Simulation summary

| formula | space group | case | method | remark | result |
|---|---|---|---|---|---|
| InTi2N MAX phase | - | - | r2SCAN + Boltzmann transport with electron-phonon scattering | this method missed its lab check | ρ_ph along the a axis at 295 K 32.9 uOhm cm; c-axis phonon-limited resistivity at 295 K 36.1 uOhm cm; phonon-limited electrical resistivity at 295 K from the direction-averaged conductivity 33.9 uOhm cm; EMFP at 295 K (ρλ product / phonon-limited resistivity) 4.99 nm |
| tungsten cobalt boride W2CoB2 | Immm, #71 | axes a < b < c | r2SCAN + Boltzmann transport with electron-phonon scattering | this method missed its lab check | ρ_ph along the a axis at 295 K 17.9 uOhm cm; electron-phonon resistivity at 295 K along [010] 13.5 uOhm cm; c-axis phonon-limited resistivity at 295 K 24.9 uOhm cm; phonon-limited electrical resistivity at 295 K from the direction-averaged conductivity 17.7 uOhm cm; EMFP at 295 K (ρλ product / phonon-limited resistivity) 5.95 nm |
| LuRh3B2 | P6/mmm | - | r2SCAN + Boltzmann transport | this method missed its lab check; the mean free path is too short for Boltzmann transport to be reliable | ρ_ph along the a axis at 295 K 87.6 uOhm cm; c-axis phonon-limited resistivity at 295 K 15.9 uOhm cm; orientationally averaged phonon-limited resistivity at 295 K 35.0 uOhm cm |
| rock-salt LuBi | Fm-3m | - | RPBE + Boltzmann transport with electron-phonon scattering | the same calculation in r2SCAN missed its lab check; without dispersion, so weakly bound layers or chains may lie too far apart | phonon contribution to the electrical resistivity at 295 K 28.1 uOhm cm; EMFP at 295 K (ρλ product / phonon-limited resistivity) 22.7 nm |
| Pd3Pb | Pm-3m | - | RPBE + Boltzmann transport with electron-phonon scattering | the same calculation in r2SCAN missed its lab check | phonon contribution to the electrical resistivity at 295 K 30.7 uOhm cm; EMFP at 295 K (ρλ product / phonon-limited resistivity) 21.8 nm |
| OsAl | Pm-3m | - | r2SCAN + Boltzmann transport with electron-phonon scattering | this method missed its lab check | phonon contribution to the electrical resistivity at 295 K 6.47 uOhm cm; EMFP at 295 K (ρλ product / phonon-limited resistivity) 8.63 nm |
| intermetallic LiIrIn2 | Fm-3m, #225 | - | RPBE + Boltzmann transport with electron-phonon scattering | the same calculation in r2SCAN missed its lab check | phonon contribution to the electrical resistivity at 295 K 10.7 uOhm cm; EMFP at 295 K (ρλ product / phonon-limited resistivity) 9.43 nm |
| NiZnSb | F-43m | - | r2SCAN + Boltzmann transport | this method missed its lab check | phonon contribution to the electrical resistivity at 295 K 7.69 uOhm cm; phonon contribution to the electrical resistivity at 373 K 9.88 uOhm cm; phonon contribution to the electrical resistivity at 673 K 18.2 uOhm cm |
| RhZn | Pm-3m | - | r2SCAN + Boltzmann transport | this method missed its lab check | phonon contribution to the electrical resistivity at 295 K 4.45 uOhm cm; phonon contribution to the electrical resistivity at 373 K 5.74 uOhm cm; phonon contribution to the electrical resistivity at 673 K 10.8 uOhm cm |
| intermetallic ZrAu3 | Pmmn, #59 | with the a axis shorter than b | PBEsol + Boltzmann transport | the same calculation in r2SCAN missed its lab check | ρ_ph along the a axis at 295 K 28.2 uOhm cm; electron-phonon resistivity at 295 K along [010] 17.1 uOhm cm; c-axis phonon-limited resistivity at 295 K 40.1 uOhm cm; orientationally averaged phonon-limited resistivity at 295 K 25.2 uOhm cm |
| strontium nickel germanide SrNi2Ge | P6_3/mmc, #194 | - | r2SCAN + Boltzmann transport | this method missed its lab check | ρ_ph along the a axis at 295 K 7.75 uOhm cm; c-axis phonon-limited resistivity at 295 K 118 uOhm cm; orientationally averaged phonon-limited resistivity at 295 K 11.3 uOhm cm |
| wolfram | - | - | RPBE + Boltzmann transport with electron-phonon scattering | - | phonon contribution to the electrical resistivity at 295 K 5.54 uOhm cm; EMFP at 295 K (ρλ product / phonon-limited resistivity) 15.7 nm |
| LiBi | P4/mmm | - | PBEsol + Boltzmann transport with electron-phonon scattering | the same calculation in r2SCAN missed its lab check | ρ_ph along the a axis at 295 K 7.50 uOhm cm; c-axis phonon-limited resistivity at 295 K 19.3 uOhm cm; phonon-limited electrical resistivity at 295 K from the direction-averaged conductivity 9.42 uOhm cm; EMFP at 295 K (ρλ product / phonon-limited resistivity) 9.98 nm |
| Ni3N | P6322 | - | r2SCAN + Boltzmann transport with electron-phonon scattering | this method missed its lab check | ρ_ph along the a axis at 295 K 42.5 uOhm cm; c-axis phonon-limited resistivity at 295 K 16.7 uOhm cm; phonon-limited electrical resistivity at 295 K from the direction-averaged conductivity 28.1 uOhm cm; EMFP at 295 K (ρλ product / phonon-limited resistivity) 5.01 nm |
| B2 AlIr | - | - | RPBE + Boltzmann transport | the same calculation in r2SCAN missed its lab check | phonon contribution to the electrical resistivity at 295 K 3.63 uOhm cm; phonon contribution to the electrical resistivity at 373 K 4.76 uOhm cm; phonon contribution to the electrical resistivity at 673 K 8.66 uOhm cm |
| B19 MoIr | Pmma | axes b < a < c | r2SCAN + Boltzmann transport with electron-phonon scattering | this method missed its lab check; the phonons aren't converged | ρ_ph along the a axis at 295 K 11.2 uOhm cm; electron-phonon resistivity at 295 K along [010] 11.3 uOhm cm; c-axis phonon-limited resistivity at 295 K 11.3 uOhm cm; phonon-limited electrical resistivity at 295 K from the direction-averaged conductivity 11.3 uOhm cm; EMFP at 295 K (ρλ product / phonon-limited resistivity) 6.16 nm |